DFT results

[PET-MAD-S 1.6 (machine-learned potential)] TiRuCu (I4mm): elastic constant C44 = 73.01 GPa, Poisson's ratio (Hill average) = 0.314, longitudinal speed of sound in a polycrystal = 5.425 km/s, transverse speed of sound in a polycrystal = 2.828 km/s, elastic Debye temperature = 393.4 K
[DFT-PBEsol] Ca1 S3 Sn2 (#139): elastic constant C44 = 17.49 GPa, Poisson's ratio (Hill average) = 0.274, longitudinal speed of sound in a polycrystal = 4.859 km/s, transverse speed of sound in a polycrystal = 2.709 km/s, elastic Debye temperature = 313.9 K, median energy of the optical transitions = 1.875 eV
[DFT-PBEsol] Ag1 Co7 (#123): elastic constant C44 = 121.7 GPa, largest spin moment on one atom = 1.692 μB, Poisson's ratio (Hill average) = 0.315, longitudinal speed of sound in a polycrystal = 5.833 km/s, transverse speed of sound in a polycrystal = 3.029 km/s, elastic Debye temperature = 450.5 K
[PET-OMAD-S (machine-learned potential)] Ga3 Mg1 Pt1 (#107): elastic constant C44 = 33.35 GPa, Poisson's ratio (Hill average) = 0.351
[PET-MAD-S 1.6+D3(BJ) (machine-learned potential)] Ba1 Br1 N1 Sr1 (#166): elastic constant C44 = 29.88 GPa, Poisson's ratio (Hill average) = 0.246, longitudinal speed of sound in a polycrystal = 4.026 km/s, transverse speed of sound in a polycrystal = 2.335 km/s, elastic Debye temperature = 259.0 K
[DFT-PBEsol] Ag2 Ga1 La1 S4 (#82): elastic constant C44 = 0.25 GPa
[DFT-HSE06] Co2PtNi (I4/mmm): elastic constant C44 = -34.73 GPa, largest spin moment on one atom = 2.302 μB
[DFT-PBEsol] Al2 In3 N2 P3 (#160): elastic constant C44 = 34.08 GPa, Poisson's ratio (Hill average) = 0.312, Vickers hardness (empirical estimate) = 5.986 GPa, longitudinal speed of sound in a polycrystal = 5.676 km/s, transverse speed of sound in a polycrystal = 2.965 km/s, elastic Debye temperature = 369.3 K
[DFT-PBEsol] calcite-type ScBO3 (#167): elastic constant C44 = 78.18 GPa, highest zone-centre vibration of the computed cell = 1216 cm⁻¹, Poisson's ratio (Hill average) = 0.297, longitudinal speed of sound in a polycrystal = 9.004 km/s, transverse speed of sound in a polycrystal = 4.835 km/s, elastic Debye temperature = 746.7 K
[PET-MAD-S 1.6 (machine-learned potential)] Au1 Sn1 Sr1 Zn2 (#107): elastic constant C44 = 19.43 GPa, Poisson's ratio (Hill average) = 0.358, longitudinal speed of sound in a polycrystal = 3.330 km/s, transverse speed of sound in a polycrystal = 1.565 km/s, elastic Debye temperature = 184.9 K
[Stillinger-Weber (force field)] Hg1 Se1 Te2 Zn2 (#156): elastic constant C44 = 20.87 GPa, Poisson's ratio (Hill average) = 0.338, longitudinal speed of sound in a polycrystal = 3.534 km/s, transverse speed of sound in a polycrystal = 1.750 km/s, elastic Debye temperature = 192.8 K
[DFT-r2SCAN] Mn2NiAl3 (P4/mmm) (remark: doubtful): elastic constant C44 = 130.7 GPa, Poisson's ratio (Hill average) = 0.209, longitudinal speed of sound in a polycrystal = 6.686 km/s, transverse speed of sound in a polycrystal = 4.053 km/s, elastic Debye temperature = 568.8 K
[DFT-PBEsol] GaAl3P2Sb2 (R3m): elastic constant C44 = 29.85 GPa, Poisson's ratio (Hill average) = 0.279, Vickers hardness (empirical estimate) = 5.034 GPa, longitudinal speed of sound in a polycrystal = 5.303 km/s, transverse speed of sound in a polycrystal = 2.939 km/s, elastic Debye temperature = 335.4 K
[PET-OMAD-S (machine-learned potential)] Ag1 Cu1 Ge1 S4 Zn1 (#82): elastic constant C44 = 37.21 GPa, Poisson's ratio (Hill average) = 0.344, longitudinal speed of sound in a polycrystal = 4.869 km/s, transverse speed of sound in a polycrystal = 2.376 km/s, elastic Debye temperature = 295.4 K
[PET-OMat-S (machine-learned potential)] Al1 Mo1 Ti1 W1 (#99): elastic constant C44 = 97.94 GPa, Poisson's ratio (Hill average) = 0.303, longitudinal speed of sound in a polycrystal = 5.475 km/s, transverse speed of sound in a polycrystal = 2.910 km/s, elastic Debye temperature = 385.1 K
[PET-OMat-S (machine-learned potential)] Ga1 Ir2 Ta1 (#123): elastic constant C44 = 107.6 GPa, Poisson's ratio (Hill average) = 0.311, longitudinal speed of sound in a polycrystal = 4.671 km/s, transverse speed of sound in a polycrystal = 2.444 km/s, elastic Debye temperature = 328.9 K
[DFT-PBEsol] Na1 Se2 Tl1 (#166): elastic constant C44 = 19.38 GPa, Poisson's ratio (Hill average) = 0.301, longitudinal speed of sound in a polycrystal = 3.058 km/s, transverse speed of sound in a polycrystal = 1.633 km/s, elastic Debye temperature = 185.7 K
[PET-OMat-S (machine-learned potential)] ZnPbBi2 (I-42d): elastic constant C44 = 16.54 GPa, Poisson's ratio (Hill average) = 0.335, longitudinal speed of sound in a polycrystal = 2.490 km/s, transverse speed of sound in a polycrystal = 1.242 km/s, elastic Debye temperature = 123.7 K
[PET-OMAD-S (machine-learned potential)] Al1 Li2 Lu1 O4 (#121) (remark: doubtful: it relaxed to a cell whose proportions differ from the given one's by over 8%): elastic constant C44 = 56.59 GPa, Poisson's ratio (Hill average) = 0.261, longitudinal speed of sound in a polycrystal = 5.261 km/s, transverse speed of sound in a polycrystal = 2.990 km/s, elastic Debye temperature = 450.0 K
[MACE-MPA-0 (machine-learned potential)] Al3 Ba1 Zn1 (#107): elastic constant C44 = 43.50 GPa, Poisson's ratio (Hill average) = 0.239, longitudinal speed of sound in a polycrystal = 4.882 km/s, transverse speed of sound in a polycrystal = 2.860 km/s, elastic Debye temperature = 331.9 K
[PET-MAD-S 1.6 (machine-learned potential)] Cd7 Hg1 S8 (#156): elastic constant C44 = 12.02 GPa, Poisson's ratio (Hill average) = 0.388, longitudinal speed of sound in a polycrystal = 3.967 km/s, transverse speed of sound in a polycrystal = 1.695 km/s, elastic Debye temperature = 193.8 K
[GFN1-xTB (tight binding)] Al3 As3 Ga1 Sb1 (#160): elastic constant C44 = 23.86 GPa, highest zone-centre vibration of the computed cell = 344.5 cm⁻¹, Poisson's ratio (Hill average) = 0.305, Vickers hardness (empirical estimate) = 3.727 GPa, longitudinal speed of sound in a polycrystal = 4.444 km/s, transverse speed of sound in a polycrystal = 2.354 km/s
[PET-OMat-S (machine-learned potential)] Rh4Cu (I4/m): elastic constant C44 = 140.0 GPa, highest zone-centre vibration of the computed cell = 213.2 cm⁻¹, Poisson's ratio (Hill average) = 0.289, longitudinal speed of sound in a polycrystal = 5.618 km/s, transverse speed of sound in a polycrystal = 3.059 km/s, elastic Debye temperature = 425.0 K
[Stillinger-Weber (force field)] Cd3Hg2Se2Te3 (R3m): elastic constant C44 = 18.33 GPa, Poisson's ratio (Hill average) = 0.308, longitudinal speed of sound in a polycrystal = 3.291 km/s, transverse speed of sound in a polycrystal = 1.732 km/s, elastic Debye temperature = 183.0 K
[MACE-MPA-0 (machine-learned potential)] As1 Ge1 Ru2 Y1 (#107): elastic constant C44 = 44.55 GPa, Poisson's ratio (Hill average) = 0.306, longitudinal speed of sound in a polycrystal = 5.173 km/s, transverse speed of sound in a polycrystal = 2.735 km/s, elastic Debye temperature = 348.1 K
[SevenNet-l3i5 (machine-learned potential)] Ag2HgSiTe4 (I-42m): elastic constant C44 = 16.33 GPa, Poisson's ratio (Hill average) = 0.348, longitudinal speed of sound in a polycrystal = 2.926 km/s, transverse speed of sound in a polycrystal = 1.413 km/s, elastic Debye temperature = 147.9 K
[DFT-PBEsol] In1 La1 Sc1 Zn1 (#216): elastic constant C44 = 45.89 GPa, Drude plasma energy (mean over directions) = 3.068 eV, resistivity times mean free path, ρλ (mean over directions) = 18.40 10⁻¹⁶ Ω m², Poisson's ratio (Hill average) = 0.301, longitudinal speed of sound in a polycrystal = 4.041 km/s, transverse speed of sound in a polycrystal = 2.157 km/s
[rVV10] S3 Si1 Tl1 (#162): elastic constant C44 = 5.20 GPa, Poisson's ratio (Hill average) = 0.312
[Stillinger-Weber (force field)] Cd1 S2 Te2 Zn3 (#160): elastic constant C44 = 24.53 GPa, Poisson's ratio (Hill average) = 0.340, longitudinal speed of sound in a polycrystal = 4.939 km/s, transverse speed of sound in a polycrystal = 2.434 km/s, elastic Debye temperature = 278.3 K
[PET-OMat-S (machine-learned potential)] Hf1 Mo4 Ta1 (#164): elastic constant C44 = 79.52 GPa, Poisson's ratio (Hill average) = 0.347, longitudinal speed of sound in a polycrystal = 4.958 km/s, transverse speed of sound in a polycrystal = 2.402 km/s, elastic Debye temperature = 313.0 K
[PET-OMat-S (machine-learned potential)] In3 Ti4 W1 (#123): elastic constant C44 = 74.83 GPa, Poisson's ratio (Hill average) = 0.293, longitudinal speed of sound in a polycrystal = 4.589 km/s, transverse speed of sound in a polycrystal = 2.485 km/s, elastic Debye temperature = 311.3 K
[MACE-MPA-0 (machine-learned potential)] Al1 N1 Sc2 Ti1 (#123): elastic constant C44 = 103.4 GPa, Poisson's ratio (Hill average) = 0.201, longitudinal speed of sound in a polycrystal = 7.924 km/s, transverse speed of sound in a polycrystal = 4.846 km/s, elastic Debye temperature = 629.7 K